| formula | space group | system | observed | functional | remark | result |
|---|---|---|---|---|---|---|
| monoclinic Mg8Pt4Pd2ZnCu | P2/m | - | - | BEEF-vdW | - | cell volume per atom 16.5 Å^3/atom |
| tetragonal CoPt7Si2 | I4/mmm | - | - | DFT-LDA | - | N(E) within ~0.2 eV of E_F 0.874 states/eV per atom; electron spin polarization in an energy window around E_F -55.03 %; largest local spin magnetic moment μ_spin 2.152 Bohr magnetons |
| rhombohedral Mg2Mn2S3Te | R3m | - | - | HSE06 hybrid DFT | - | calculated E_gap 1.79 eV |
| SiSe2 | P6322 | - | SiSe2 (phase not stated): band gap 2.4 eV | optB86b-vdW | doubtful: the gap is so narrow that the bands may be crossed or inverted | calculated E_gap 0.10 eV |
| CaSc2FeS6 | R-3 | - | - | r2SCAN meta-GGA | doubtful | magnetic moment 0.30 μB/atom |
| beta-BaB2O4 | - | uniaxial [0001] strain of -1% | unstrained BaB2O4 (R3c): band gap 6.2 eV (direct) | HSE06 hybrid DFT | - | calculated E_gap 6.65 eV |
| MgZnSn2As4 | Aem2 | - | - | HSE06 hybrid DFT | - | calculated E_gap 0.57 eV |
| hexagonal WTiS2Se2 | P-6m2 | (0001) plane strained biaxially by +2.4% | - | r2SCAN+rVV10 | doubtful: the average over energy may be far from the value at the Fermi level itself, and can even change the other way | N(E) within ~0.2 eV of E_F 0.507 states/eV per atom |
| rhombohedral Sc4Ag2ZnAl | R-3m | - | - | GGA-PBEsol | - | N(E) within ~0.2 eV of E_F 0.936 states/eV per atom; G_Hill 34.57 GPa; polycrystalline Young's modulus (Hill) 91.62 GPa; single-crystal elastic constant C11 151.1 GPa; single-crystal elastic constant C12 65.23 GPa; single-crystal elastic constant C13 45.88 GPa |
| FeCoAl | P3m1 | - | - | PET-OMat-S (machine-learned potential) | without LO-TO splitting | highest phonon wavenumber at q = 0 (without LO–TO splitting) 367 1/cm |
| Bi3SbS3 | P21/m | +1% biaxial strain in the (100) plane | - | r2SCAN-L | - | calculated E_gap 0.80 eV |
| monoclinic Mo2WIn3O12 | C2/m | - | - | r2SCAN meta-GGA | - | cell volume per atom 12.1 Å^3/atom |
| Ge-III | - | - | Ge (Fd-3m): refractive index 4.0032 (at 10000 nm, low resistivity n-type) | GGA-PBEsol | - | threshold energy for strong absorption (10 per micrometer) 0.975 eV; spectral reflectance at 589 nm 65.69 %; real refractive index (589 nm) 5.887; extinction coefficient k at 589 nm 4.605; real refractive index (193 nm) 0.765; extinction coefficient k at 193 nm 2.498 |
| triclinic C12H12N2Te2 | P-1 | - | - | HSE06+D3 | - | calculated E_gap 2.26 eV |
| KMn4As3 | P4/mmm | - | - | PBEsol+DMFT | - | largest persistent d-electron local moment in the paramagnet 3.824 Bohr magnetons; largest instantaneous d-shell magnetic moment 3.934 Bohr magnetons |
| B6NP5 | Pmm2 | +3% biaxial strain in the (001) plane, other dimensions held | - | DFT-LDA | - | hole effective mass (harmonic mean over directions) 0.303 mₑ |
| orthorhombic Ba3HfTi2O9 | Amm2 | (010) plane strained biaxially by -1.5% | - | r2SCAN meta-GGA | doubtful | strain energy per atom 7.002 meV atom⁻¹ |
| cubic ZrRuCoGa | F-43m | - | - | r2SCAN meta-GGA | - | N(E) within ~0.2 eV of E_F 0.100 states/eV per atom; G_Hill 96.81 GPa; polycrystalline Young's modulus (Hill) 249.5 GPa; Hill-averaged Poisson ratio 0.288; polycrystalline longitudinal sound velocity 5.949 km/s; transverse sound velocity v_t of the polycrystalline aggregate 3.244 km/s |
| trigonal RaP2O6 | P-31m | at the lattice parameters of RaAs2O6 | - | PET-MAD-S 1.6 (machine-learned potential) | - | single-crystal elastic constant C44 44.58 GPa; Hill-averaged Poisson ratio 0.190; polycrystalline longitudinal sound velocity 5.465 km/s; transverse sound velocity v_t of the polycrystalline aggregate 3.382 km/s; elastic Debye temperature θ_D 460.6 K |
| trigonal ZrTiSe2Te2 | P-3m1 | - | - | r2SCAN+rVV10 | - | cell volume per atom 26.1 Å^3/atom |
| orthorhombic Pb2SnNb3O9 | Cmmm | - | - | r2SCAN meta-GGA | - | formation energy from the elements -2.17 eV atom⁻¹ |
| tetragonal CoNiAl | I4mm | - | - | GGA-PBEsol | - | lowest optical phonon frequency at Γ (imaginary shown as negative) 205.7 1/cm |
| tetragonal Ni3Co4Ga | P4/mmm | - | - | GGA-PBEsol | - | N(E) within ~0.2 eV of E_F 1.235 states/eV per atom; electron spin polarization in an energy window around E_F -64.67 %; largest local spin magnetic moment μ_spin 1.520 Bohr magnetons; MAE per atom (> 0 for easy axis) 0.119 meV atom⁻¹; magnetocrystalline anisotropy energy density (positive for an easy axis) 1.777 MJ/m³; μ_orb of the most magnetic element 0.082 Bohr magnetons |
| SiN2 | Pa-3 | -2.4% uniaxial strain along [001] | - | HSE06 hybrid DFT | - | calculated smallest valence-to-conduction band gap at the same k-point 7.377 eV; strain energy per atom 10.82 meV atom⁻¹; uniaxial stress σ (positive in tension) -20.40 GPa |
| rhombohedral AlMo | R-3m | - | - | LDA (VWN) | doubtful: it includes the strain energy of another functional's geometry | E − E(C2/m) 140.5 meV atom⁻¹ |
| tetragonal Cs2CuAuCl2Br4 | I4/mmm | - | - | MACE-MPA-0 (machine-learned potential) | - | lowest optical phonon frequency at Γ (imaginary shown as negative) 16.85 1/cm |
| cubic Y3GeN | Pm-3m | - | - | PET-OMat-S (machine-learned potential) | - | lowest optical phonon frequency at Γ (imaginary shown as negative) 79.94 1/cm |
| SnGe3Pb6 | I-4m2 | - | - | BLYP | - | N(E) within ~0.2 eV of E_F 0.214 states/eV per atom |
| orthorhombic Th4N2Bi2SO | C222 | - | - | LDA (VWN) | - | calculated smallest valence-to-conduction band gap at the same k-point 0.183 eV |
| cubic perovskite LaCuO3 | - | - | - | DFT-LDA | - | N(E) within ~0.2 eV of E_F 0.216 states/eV per atom |
| tetragonal V5CoGe2 | P-4m2 | - | - | MACE-MPA-0 (machine-learned potential) | without LO-TO splitting | highest phonon wavenumber at q = 0 (without LO–TO splitting) 237 1/cm |
| Ga4AlSb2As3 | Imm2 | - | - | GGA-PBEsol | - | cell volume per atom 25.1 Å^3/atom |